DFT results

HZnOF (Pmn21) | SevenNet-0 (machine-learned potential) | formation energy -1.65 eV per atom
tetragonal GaCuPd$_2$ (#123) | DFT-HSE06 | C13 138.7 GPa | C33 192.6 GPa | C44 81.41 GPa | ν$_H$ 0.333 | v$_L$ (polycrystal) 4.797 km s⁻¹ | polycrystalline transverse sound velocity 2.402 km s⁻¹
orthorhombic Sn$_7$Gd$_3$ (#65) | DFT-PBEsol | density of electronic states g(E) within roughly 0.2 eV on either side of the Fermi level 0.478 states/eV per atom | spin polarization near E$_F$ -25.61 % | Hill shear modulus 37.64 GPa | polycrystalline Young's modulus (Hill) 94.39 GPa | largest on-site spin moment 7.008 μ_B | ν$_H$ 0.254
tetragonal Al$_4$CuPt$_5$ (#123), on the lattice of Ni5CuAl4 | DFT-HSE06 | density of electronic states g(E) within roughly 0.2 eV on either side of the Fermi level 0.256 states/eV per atom
triclinic C$_{10}$H$_6$Se$_2$ (#2) | HSE06+D3 | electron effective mass m* 1.42 m_0
orthorhombic CrVTi (#74), on the lattice of TiTaCr | HSEsol | density of electronic states g(E) within roughly 0.2 eV on either side of the Fermi level 0.714 states/eV per atom
orthorhombic V$_2$O$_5$ (#51), on the lattice of Ta2O5 | DFT-r2SCAN | ⟨d$_{NN}$⟩ 1.819 Å | mean first-shell distance at the V site 1.959 Å
monoclinic SrBaNa$_2$B$_2$O$_6$ (#8), +1% biaxial strain in the (100) plane | DFT-r2SCAN (remark: doubtful) | hole eff. mass (directional harmonic avg.) 2.367 m_0